First-principles data

compound  symmetry  case  method  density of states within about 0.4 eV of the Fermi level [states/eV per atom]
tetragonal NiAl₈  I4/mmm, no. 139  neutral Al-site vacancy (V_{Al}) (next to 11 Al and 1 Ni), calculated in a cell of 27 atoms  r2SCAN meta-GGA  0.431